Simulation summary

* low-density amorphous InGaZnO4 (4.75 g/cm³) containing one interstitial O2 molecule, charge -2, as a peroxide ion, with O bonded to In at 2.25 Å, In at 2.27 Å, and O bonded to Zn at 2.01 Å, In at 2.15 Å: DFT-r2SCAN (remark: a learned potential made the glass; in a larger cell the conduction band may take its electrons) O–O bond length 1.479 angstrom, highest harmonic vibrational frequency of the defect atoms (host fixed) 871 cm-1, average Bader charge of those O atoms -0.69 e